Formula & Symmetry & Case & Functional & Remark & Result \\
\hline
NaCdPbSb & F$\bar{4}$3m & - & MACE-MPA-0 (machine-learned potential) & - & volume per atom 28.7 Å3/atom \\
Ag$_2$CuPS$_4$ & Ama2 & - & vdW-DF3-opt2 & doubtful: it includes the strain energy of another functional's geometry & E − E(I$\bar{4}$ ordering) 12.04 meV atom⁻¹ \\
Mg$_2$GeSiO$_6$ & Cc & -2.4% uniaxial strain parallel to [001] & PBE0@PBE & - & computed minimum direct energy gap 6.316 eV \\
Nb$_5$Ir$_4$Pd & P4/mmm & - & r2SCAN & - & computed band gap 0.00 eV \\
Al$_4$N$_2$AsSb & P$\bar{4}$m2 & constrained to the Ga$_4$N$_2$AsSb lattice & MS-B86bl & - & computed band gap 0.00 eV \\
SmNiO3 & Pm-3m & started as P4/mmm & SCAN & - & total magnetic moment per atom 1.20 μB/atom \\
Pb$_4$CdTe$_5$ & C2/m & - & r2SCAN & - & volume per atom 33.5 Å3/atom \\
NiAuIn$_3$ & P2/m & - & r2SCAN & - & ⟨d⟩ from the Ni site to its 11 NNs 2.866 Å \\
Hg3SnS4 & Pm-3m & on the lattice of Pb3SnS4 & PET-MAD-S 1.6 (machine-learned potential) & - & elastic stiffness c11 16.32 GPa; elastic stiffness c12 30.48 GPa; elastic stiffness c44 26.29 GPa \\
PbSi3CGe3 & P3m1 & - & r2SCAN & - & density of states within about 0.2 eV of the Fermi energy 0.073 states/eV per atom \\
Rb$_2$MoF$_6$ & P$\bar{3}$m1 & constrained to the Cs$_2$MoF$_6$ lattice & r2SCAN & - & total magnetic moment per atom 0.22 μB/atom \\
LuBiAl$_2$O$_6$ & P4/mmm & - & SevenNet-l3i5 (machine-learned potential) & - & volume per atom 10.4 Å3/atom \\